DFT results

Task: estimate the PBEsol result for La6As2SbP3 in C2/m, No. 12.
Answer: formation enthalpy -1.48 eV per atom

Q: What does SCAN give for GaBiO4 in Cmmm, No. 65 (remark: doubtful: it includes the strain energy of another functional's geometry)?
A: The formation enthalpy is -1.31 eV per atom.

Task: estimate the PBEsol result for HfTi4C2N3 in C2/m, No. 12.
Answer: volume per atom 10.0 Å^3/atom

Task: estimate the r²SCAN result for neutral antisite tantalum on the iridium sublattice (TaIr) in MgTaIr2 in P4/mmm, No. 123 (32-atom cell).
Answer: DOS within ~0.4 eV of E_F 0.549 states/eV per atom

Q: What does HSE06 give for the neutral lanthanum self-interstitial (La_i) in La2Ru3CoGa4 in P-4m2, No. 115 (30-atom cell)?
A: The DOS within ~0.4 eV of E_F is 0.385 states/eV per atom, the electron spin polarization in an energy window around E_F is -1.09 %, the net μ_spin per cell is 4.881 μ_B and the largest single-site spin moment (m_max) is 1.922 μ_B.

Task: estimate the r²SCAN result for a neutral interstitial lithium atom (Li_i) in InGa4P2As3 in I-4m2, No. 119 (50-atom cell, from the pure elements) (remark: doubtful).
Answer: E_form 0.25 eV

Q: What does LDA give for the (110) surface of V3Al in P4/mmm (10.8 Å film)?
A: The work function Φ is 4.92 eV.

Q: What does r2SCAN+SOC give for HfZr9Ga6O2 in C2/m, No. 12 (middle pair)?
A: The DOS within ~0.4 eV of E_F is 0.540 states/eV per atom.